Q: What does r2SCAN+rVV10 give for FeSbO2At in P21/m?
A: The unsigned on-site spin magnetic moment (Fe, w/ SOC) is 3.23 μ_B.

Task: estimate the r²SCAN result for NaB₃SeO₇ in P2₁/c, no. 14.
Answer: EFG Vzz (Na) -0.79 ×10²¹ V/m², EFG asymmetry parameter η at the Na site 0.29, Na quadrupolar coupling magnitude 1.98 MHz, maximum sodium nuclear quadrupole resonance (NQR) frequency 1.00 MHz, EFG Vzz (Se) -38.5 ×10²¹ V/m² and EFG asymmetry parameter η at the Se site 0.27

Q: What does r²SCAN give for FeLi₆N₄ in P4₂/nmc, no. 137?
A: The volume per atom is 9.0 Å³/atom.

Q: What does r2SCAN+U+rVV10 give for NaFe₂(SO₃)₂(OH)·H₂O in P1̄, no. 2?
A: The Fe 3d electron count per atom (filled states) is 6.2, the centroid of the occupied Fe 3d PDOS (E_VBM = 0) is -3.41 eV, the H 1s electron count per atom (filled states) is 0.3, the centroid of the occupied H 1s PDOS (E_VBM = 0) is -8.66 eV, the S 3p electron count per atom (filled states) is 2.1 and the centroid of the occupied S 3p PDOS (E_VBM = 0) is -6.65 eV.